Computed values

[r²SCAN] Mg₂ZrPt (#216): compression modulus = 110 GPa
[r²SCAN] YBi₂TaO₈ (#65): DOS(EF) = 0.23 per eV per atom
[r²SCAN] CuAu₃Zn₄ (#166): position of the reflectivity dip = 520 nm, reflectance R(λ_dip) = 58 %
[r2SCAN+rVV10 shifted to the HSE06 gap] C₁₁H₁₀CrO₃ (#11): refractive index in the long-wavelength limit = 1.87, high-frequency dielectric constant = 3.51, refractive index at a wavelength of 589 nm = 1.94, optical birefringence (λ → ∞) = 0.058, optical birefringence at 589 nm = 0.095, Abbe no. = 18
[r²SCAN] Ti2IrGa (Cmmm): volume per atom = 15.1 Å³/atom
[r2SCAN+U] K₂Ni(NO₃)₄ (#9): spontaneous magnetization = 0.088 T
[r²SCAN] Mg₂SnO₄ (#55): mean Mg Bader volume = 4.8 Å^3, mean Sn Bader volume = 9.8 Å^3, mean O Bader volume = 14.6 Å^3
[r²SCAN] V3Cr2Ga (P4/mmm): elastic stiffness C11 = 217 GPa, elastic stiffness C12 = 54.7 GPa, elastic stiffness C13 = 81.7 GPa, elastic stiffness C33 = 243 GPa, elastic stiffness C44 = 64.7 GPa, elastic stiffness C66 = 87.2 GPa
[r²SCAN] Sc3Pd4Ga2 (C2/m): volume-normalised absorption cross-section of a small spherical particle in water over 400–700 nm = 19 μm²/μm³, volume-normalised absorption cross-section of a small spherical particle in water over 700–1350 nm = 5.8 μm²/μm³
[r2SCAN+rVV10] K₂Ce₂PuSe₆ (#12): largest local spin moment inside an integration sphere = 4.60 Bohr magnetons
[r²SCAN] NbNi₄Pd (#216): unscreened intraband plasma energy = 3.22 eV, energy of the lowest-lying plasmon = 9.39 eV, −ε′/ε″ (633 nm) = 0.25, absorptance averaged over the solar spectrum in the opaque limit = 34 %, visible light transmittance of a 10 nm film = 15 %, mean interband ε″ (800–2500 nm) = 67
[r²SCAN] Zn7Al2 (P-31m): volume per atom = 14.8 Å³/atom
[r²SCAN] Ti₂FeRu (#225): modulus of rigidity = 114 GPa, Young's modulus of elasticity = 290 GPa, Poisson's coefficient ν = 0.28, crystal density = 7.71 g cm⁻³, bulk modulus (K) = 216 GPa, A^U = 0.38
[r²SCAN] MoAlB MAB phase: Mo 4d orbital occupancy per atom = 5.4, mean energy of the filled molybdenum 4d states measured from the Fermi level = -3.40 eV, Al 3p orbital occupancy per atom = 2.1, mean energy of the filled aluminum 3p states measured from the Fermi level = -4.56 eV, B 2p orbital occupancy per atom = 2.4, mean energy of the filled boron 2p states measured from the Fermi level = -5.72 eV
[r²SCAN] La2PdAl (P4/mmm): La 5d orbital occupancy per atom = 2.2, mean energy of the filled lanthanum 5d states measured from the Fermi level = -1.95 eV, La 4f orbital occupancy per atom = 0.2, mean energy of the filled lanthanum 4f states measured from the Fermi level = -1.53 eV, Pd 4d orbital occupancy per atom = 9.2, mean energy of the filled palladium 4d states measured from the Fermi level = -3.14 eV
[r²SCAN] Y₆RuIn₂ (#25): net magnetic moment μ = 0.23 μB/atom
[HSE] CsNaPbCl₆ (#149): calculated minimum vertical gap between the valence and conduction bands = 3.11 eV, bandgap calculated with spin–orbit coupling (SOC) = 3.10 eV, calculated smallest direct gap including spin–orbit coupling (SOC) = 3.10 eV
[r²SCAN] SrMg₂N₂ (#164): modulus of the magnesium nuclear quadrupole coupling e²Qq/h = 4.94 MHz, highest ν_NQR(Mg) = 1.48 MHz, principal component of the electric field gradient at the nitrogen site = 0.29 ×10²¹ V/m², EFG asymmetry parameter η at the N site = 0.00, modulus of the nitrogen nuclear quadrupole coupling e²Qq/h = 0.146 MHz, highest ν_NQR(N) = 0.109 MHz
[r²SCAN] TiNi₄Pt₇ (#2): mean Ti Bader volume = 8.6 Å^3, mean Ni Bader volume = 10.5 Å^3, mean Pt Bader volume = 16.6 Å^3
[r²SCAN] CaAl₂Si₂O₈ (#165): effective mass of electrons = 0.48 m_e
[r²SCAN] CsLiOs₂O₈ (#12): electron m* at 3° relative to the a axis = 4.1 m_e, effective mass of electrons along the crystallographic b axis = 5.8 m_e, me* at 3° from the ab-plane normal = 25 m_e
[r2SCAN+rVV10] Cs₄Zr₃Se₁₄ (#15): mean net atomic charge of Cs from Bader analysis = 0.81 e, mean net atomic charge of Zr from Bader analysis = 1.96 e, mean net atomic charge of Se from Bader analysis = -0.65 e
[r2SCAN+U] ZnNiP₂O₇ (#2): n-type DOS effective mass = 19 m_e, CB effective density of states at 300 K = 2.2e+21 cm⁻³, splitting between the lowest CB and the next like-spin CB = 0.00 eV, hole mass = 6.1 m_e, mh* (DOS) = 6.7 m_e, effective valence band density of states (300 K) = 4.4e+20 cm⁻³
[HSE] K₂CaTa₂O₇ (#139): calculated minimum vertical gap between the valence and conduction bands = 4.11 eV, bandgap calculated with spin–orbit coupling (SOC) = 3.59 eV, calculated smallest direct gap including spin–orbit coupling (SOC) = 4.03 eV